DFT results

Crystal; Space group; Method; V/N [Å^3/atom]
Cd2PbSe3; P3m1, trigonal; PET-OMAD-S (machine-learned potential); 31.2